Simulation summary

1. In-Ga-O in the amorphous phase (In:Ga at. ratio 1:5), In atom (bonded to 6 O; to 5 O without the defect; 3.71 Å from the defect) at an O vacancy (charge 0; the missing O was bonded to 3 Ga; nearest metals Ga at 1.5 Å, Ga at 1.5 Å, Ga at 3.4 Å, Ga at 3.7 Å and Ga at 3.7 Å): DFT-r2SCAN (remark: such values missed their lab check, which had only other elements; a learned potential made the glass; includes a lasting rearrangement of the glass) ¹¹⁵In quadrupolar coupling constant C_Q 187 MHz, EFG asymmetry parameter η 0.85
2. amorphous 1:1:4 indium-gallium-zinc oxide, In atom (neighbours O at 2.06, 2.08, 2.16, 2.22 and 2.27 Å; nearest metal Zn at 2.98 Å), non-defective cell, melt-quench realization 6: LAK ΔSCF on r2SCAN geometries (remark: not checked against measurements; a learned potential made the glass) In 3d binding energy relative to the average for indium in the defect-free film -0.08 eV
3. HfO$_2$ [Pca2$_1$], Sc$_{\mathrm{Hf}}$-H$_{\mathrm{i}}$ pair, charge 0, C1 symmetry, local vibrational mode: the highest of 3, mainly a stretch of O-H: DFT-r2SCAN harmonic frequency shift on replacing the defect's hydrogen with deuterium -988.9 cm^-1, ratio of harmonic wavenumbers before and after replacing the H atom in the defect with deuterium 1.376, Δω$_{harm}$ (¹⁶O → ¹⁸O at an O site 0.97 Å from the defect H) -11.2 cm^-1
4. GaN(10$\bar{1}$0) with one NH$_2$ adsorbed at each top-layer Ga site and one H at each top-layer N site, surface N atom (bonded to 2 H and Ga, and to Hf of the adsorbate; donating an H bond to N; 0.1 Å above the adsorbate-free surface's top heavy atom) beside the adsorbed product of the step N-H* + Hf(NMe2)4 → N-Hf(NMe2)3* + HNMe2, surface coverage 1.01 nm⁻²: PBEsol ΔSCF on r2SCAN+rVV10 geometries (remark: its lab check passed, but had no case like this; the product may have lower forms) binding energy E$_b$ of the nitrogen 1s level with respect to the vacuum level of the surface without adsorbates (calibrated to one measured line) 402.30 eV, N 1s binding energy shift relative to the substrate peak 1.07 eV
5. NbSi$_2$ [P6$_2$22], Ti hopping between interstitial positions: DFT-r2SCAN QTAIM (Bader) net atomic charge of Ti at the saddle point 1.04 e, Ti magnetic moment at the saddle point 0 Bohr magnetons, transition-state relaxation volume 20.5 Å^3, minimum Ti-Si distance at the transition state 2.33 angstrom, minimum Ti-Nb distance at the transition state 2.50 angstrom
6. GaSb(110) clean surface, reaction PH2C(CH3)3(g) → PHC(CH3)3* + H* (dissociative adsorption; PHC(CH3)3 goes to the Ga atom and H to the Sb atom) at two bonded surface atoms (bare Ga and bare Sb), surface supercell of 1.58 nm²: ωB97M-V//r2SCAN+rVV10 (remark: r2SCAN+rVV10 missed its lab check on barriers) E$_a$ from the adsorbed state 1.84 eV, transition state energy with respect to the isolated reactants 0.63 eV, reverse activation energy 0.96 eV
7. bilayer of α-In2Se3-type Al2Te3 (fourfold side up) on α-In2Se3-type Al2Te3 (fourfold side down) midway between AbBcA BcAaB and AbBcA CaBbC stacking, registry given bottom first, anions in caps: DFT (LDA) (remark: not checked against measurements) E − E(AbBcA BcAaB) 31.65 meV per unit cell, spacing of the atomic planes bounding the van der Waals gap 3.407 angstrom
8. vitreous WO$_3$, reaction W-O + H2S → W-SH + H-O of one molecule with one W-O bond, at one 1.7 Å bond picked for a low transition state, with the attacked W bonded to 4 O, and the leaving O to 1 W: r2SCAN+rVV10 (remark: this method missed its lab check on reaction energies; a learned potential made the glass; other bonds change too; its cells are open ones, with large voids; the search is unsure in glasses with a metal; the attacked bond doesn't fully break) ΔG of reaction at 25 °C, 1 bar per gas -0.43 eV, ΔG of reaction at 400 °C, 1 bar per gas 0.21 eV, ΔG of reaction at 900 °C, 1 bar per gas 1.01 eV
9. vacancy-compensated Ba-doped Pca2₁ Hf$_{0.5}$Zr$_{0.5}$O$_2$, Ba on 3.12% of cation sites and vacancies on 1.56% of O sites, lattice-matched to the polar phase's (001) plane under +2% biaxial strain, own minimum-energy orientation, cation disorder from a single Zr$_{16}$Hf$_{15}$BaO$_{63}$ SQS: DFT-PBEsol (remark: not checked against measurements) pseudocubic short-axis length 4.983 angstrom, intermediate pseudo-cubic cell parameter 5.138 angstrom, longest pseudocubic lattice constant 5.368 angstrom
10. bilayer of HfSSe (S-Hf-Se from the bottom) in AbC BaC stacking, registry given bottom first, anions in caps: rev-vdW-DF2 (remark: not checked against measurements) dipole potential step (upper vacuum relative to lower vacuum) -78.8 mV, frequency of the shearing vibration between rigid layers 12.6 cm^-1, rigid-layer LBM frequency 29.1 cm^-1
11. hydroxylated wz-ZnO(0001) (5.6 μ-OH nm⁻²), C atom (in C6H15InN; bonded to 3 H and In) of the adsorbed product of the step O-H* + InMe2(dmp) → O-InMe(dmp)* + CH4 (dmp = 3-dimethylaminopropyl), surface coverage 0.92 nm⁻²: PBEsol ΔSCF on r2SCAN+rVV10 geometries (remark: not checked against measurements; the slab has an unscreened polarization field; the product may have lower forms) core-level C 1s binding-energy shift (relative to C bonded to 3 H and In in gaseous InMe2(dmp)) -1.59 eV
12. wurtzite-type GaN with magnesium substituted on 16.7% and titanium on 16.7% of the cation sites, (0001) film, in-plane biaxial strain -2%, a single quasi-random Ga$_{32}$Mg$_8$Ti$_8$N$_{48}$ configuration: r2SCAN+rVV10 mean net Bader charge of Mg 1.70 e